First-principles data

* SnInSr2 in P2_1/m, No. 11: r2SCAN lightness in the CIE L*a*b* color space 73, a* 2, CIELAB yellow-blue coordinate b* -1, C* (CIELAB color) 2